Computed values

A neutral vacancy on the Zn sublattice (V_Zn) (14-fold site) in TaCu2Zn3 (P4/mmm) (24-atom supercell, elemental reference states) was studied in r2SCAN, where its defect formation enthalpy ΔHf equals 1.5 eV. A neutral vacancy on the Zn sublattice (V_Zn) (14-fold site) in BaLa2Zn3 (P4/mmm) (24-atom supercell, elemental reference states) was studied in HSE06 (remark: doubtful: it includes the strain energy of another functional's geometry), where its defect formation enthalpy ΔHf equals 1.3 eV.